First-principles data

hexagonal Ti2GaN(0001) deposited on tetragonal CdAs2(100) by r2SCAN+rVV10 (remark: this method failed a lab check: work of separation) → W_sep 3.56 J/m2
hexagonal Pd2Si(11-21) deposited on orthorhombic Mg2PN3(100) by r2SCAN+rVV10 (remark: this method failed a lab check: work of separation) → W_sep 1.59 J/m2
cubic LaTe(100) deposited on hexagonal MoSe2(0001) by r2SCAN+rVV10 (remark: this method failed a lab check: work of separation) → W_sep 0.556 J/m2
tetragonal Ni3P(100) deposited on cubic InTe(100) by r2SCAN+rVV10 → W_sep 1.78 J/m2, shortest interfacial contact distance 2.51 Å, Φ(Ni3P) − Φ(InTe) 0.354 eV
cubic Al(100) deposited on cubic YP(100) by r2SCAN+rVV10 → W_sep 1.29 J/m2, shortest interfacial contact distance 2.43 Å, Φ(Al) − Φ(YP) 0.295 eV
bilayer TaMoS4 by r2SCAN+rVV10 (remark: this method failed a lab check: work of separation) → work of separation W_sep 0.374 J/m2
TiO2(101) (I41/amd) deposited on triclinic CaGe2O5(10-1) by r2SCAN+rVV10 → W_sep 1.44 J/m2, shortest interfacial contact distance 1.85 Å, dipole potential step across the interface 1.80 eV
I4/mmm TiAl3(101) on P42/mnm ZnSb2O6(100) by r2SCAN+rVV10 (remark: this method failed a lab check: work of separation) → W_sep 3.93 J/m2
cubic TiN(100) deposited on orthorhombic RuAs2(101) by r2SCAN+rVV10 (remark: this method failed a lab check: work of separation) → W_sep 1.63 J/m2
orthorhombic V2B3(010) deposited on tetragonal Ta4N5(001) by r2SCAN+rVV10 → W_sep 6.15 J/m2, shortest interfacial contact distance 2.00 Å, Φ(V2B3) − Φ(Ta4N5) 1.19 eV
tetragonal Pt2Si(101) deposited on hexagonal Ru(0001) by r2SCAN+rVV10 → W_sep 3.45 J/m2, shortest interfacial contact distance 2.55 Å, Φ(Pt2Si) − Φ(Ru) 0.0497 eV
tetragonal ZnGa2S4(100) deposited on hexagonal AlN(11-20) by r2SCAN+rVV10 → W_sep 0.472 J/m2, shortest interfacial contact distance 2.41 Å, dipole potential step across the interface -0.565 eV
Ag(111) on LaOCl(001) (matlockite structure) by r2SCAN+rVV10 (remark: this method failed a lab check: a work of adhesion's change between two substrates) → W_sep 0.390 J/m2, adhesion work (no more than twice the surface energy of the metal) 0.390 J/m2, wetting angle 133 degrees
W(110)/CaF2(111) (fluorite type) stack by r2SCAN+rVV10 (remark: this method failed a lab check: a work of adhesion's change between two substrates) → W_sep 0.600 J/m2, adhesion work (no more than twice the surface energy of the metal) 0.599 J/m2, wetting angle 148 degrees
cubic Rh(110) deposited on tetragonal CuBS2(110) by r2SCAN+rVV10 (remark: this method failed a lab check: work of separation) → W_sep 2.16 J/m2
cubic Ag(110) deposited on tetragonal InGaP2(100) [zincblende (110)] by r2SCAN+rVV10 (remark: this method failed a lab check: work of separation) → W_sep 1.43 J/m2